Computed values

1. MoC/HfO2/SiO2 structure (t_HfO2 = 2.8 nm, t_SiO2 = 0.7 nm) whose cap, oxygen, contact and second planes respectively contain 1 Al, 3 vacant site(s), 4 vacant site(s) and 4 N: our DFT code (PBE) threshold gate voltage 0.268 V, log₁₀ Jg -8.31 A/cm², channel sheet carrier density 5.47 10¹²/cm², gate effective work function 4.49 eV, interfacial separation energy 8.30 J m-2
2. TiN on 2.75 nm HfO2 and 0.4 nm SiO2, cap plane with 2 Al and 1 Sc, oxygen plane with 3 vacant, contact plane with 4 vacant: our DFT code (r²SCAN) threshold gate voltage 0.959 V, log₁₀ Jg -13.5 A/cm², channel sheet carrier density 3.96e-05 10¹²/cm², gate effective work function 5.16 eV
3. HfN gate on 2.1 nm HfO2 with a 0.5 nm SiO2 interfacial layer (2 C + 1 N in the O plane, 1 atom(s) missing from the 2nd plane): our DFT code (LDA) threshold gate voltage -0.133 V, log₁₀ Jg -2.17 A/cm², channel sheet carrier density 15.3 10¹²/cm², gate effective work function 4.07 eV, interfacial separation energy 8.09 J m-2
4. NbC/HfO2/SiO2 structure (t_HfO2 = 2.2 nm, t_SiO2 = 0.4 nm) whose cap, oxygen, contact and second planes respectively contain 1 Al, 3 vacant site(s), 4 vacant site(s) and 2 N: our DFT code (PBE) threshold gate voltage 0.486 V, log₁₀ Jg -4.91 A/cm², channel sheet carrier density 3.80 10¹²/cm², gate effective work function 4.68 eV, interfacial separation energy 8.17 J m-2
5. ZrN electrode on a HfO2/SiO2 bilayer (1.8 nm/0.7 nm) with 3 oxygen-plane and 4 contact-plane vacancies: our DFT code (LDA) threshold gate voltage -0.0626 V, channel sheet carrier density 12.2 10¹²/cm², gate effective work function 4.14 eV, interfacial separation energy 9.23 J m-2
6. TiC on 2.5 nm HfO2 and 0.7 nm SiO2, oxygen plane with 2 N, contact plane with 4 Ga: VASP (PBE) threshold gate voltage 0.230 V, log₁₀ Jg -6.74 A/cm², gate effective work function 4.45 eV
7. TaC–HfO2–SiO2 trilayer (HfO2 thickness 2.5 nm, SiO2 thickness 0.5 nm, cap-plane Al count 1, O-plane N count 3): VASP (PBE) threshold gate voltage -0.396 V, log₁₀ Jg -2.55 A/cm², gate effective work function 3.81 eV
8. WC/HfO2(2.4 nm)/SiO2(0.7 nm) MOS structure whose oxygen plane contains 3 N: our DFT code (PBE) threshold gate voltage 0.165 V, log₁₀ Jg -5.96 A/cm², gate effective work function 4.38 eV, interfacial separation energy 6.41 J m-2
9. NbN–HfO2–SiO2 trilayer (HfO2 thickness 2.5 nm, SiO2 thickness 0.4 nm, cap-plane Sc count 3, O-plane N count 3): VASP (PBE) threshold gate voltage 0.810 V, log₁₀ Jg -9.73 A/cm², channel sheet carrier density 0.0141 10¹²/cm², gate effective work function 5.01 eV